tetragonal NbIr$_8$ [I4/mmm]
functional: r²SCAN
width of hyperbolic range: 0.00 eV
mean interband ε2 from 800 to 2500 nm: 76

Mg2AgAl [Amm2]
functional: r²SCAN
width of hyperbolic range: 0.00 eV
mean interband ε2 from 800 to 2500 nm: 43

FeCu4ZnAl2 [P4/mmm]
functional: r²SCAN
width of hyperbolic range: 0.00 eV
mean interband ε2 from 800 to 2500 nm: 20

orthorhombic La$_2$Mg$_4$PdPt [Amm2]
functional: r²SCAN
width of hyperbolic range: 0.00 eV
mean interband ε2 from 800 to 2500 nm: 35

rhombohedral ordered AgIn$_{0.5}$Ga$_{0.5}$ [R-3m]
functional: r²SCAN
width of hyperbolic range: 0.00 eV
mean interband ε2 from 800 to 2500 nm: 29

hexagonal CaPd$_3$Ga$_2$ [P6/mmm]
functional: r²SCAN
width of hyperbolic range: 0.00 eV
mean interband ε2 from 800 to 2500 nm: 34

monoclinic Ca$_4$RuIn [C2/c]
functional: r²SCAN
width of hyperbolic range: 0.00 eV
mean interband ε2 from 800 to 2500 nm: 33

rhombohedral La$_3$Ag$_2$Ga$_7$ [R-3m]
functional: r²SCAN
width of hyperbolic range: 0.00 eV
mean interband ε2 from 800 to 2500 nm: 44

Y3Mg7Ir4 [C2/m]
functional: r²SCAN
width of hyperbolic range: 0.00 eV
mean interband ε2 from 800 to 2500 nm: 44

TiVAg [I4/mmm]
functional: r²SCAN
width of hyperbolic range: 0.00 eV
mean interband ε2 from 800 to 2500 nm: 44

tetragonal Y$_2$Cu$_4$ZnSi$_3$ [P-4m2]
functional: r²SCAN
width of hyperbolic range: 0.00 eV
mean interband ε2 from 800 to 2500 nm: 30

tetragonal Ca$_2$NiZn$_3$Ga$_4$ [P-4m2]
functional: r²SCAN
width of hyperbolic range: 0.00 eV
mean interband ε2 from 800 to 2500 nm: 31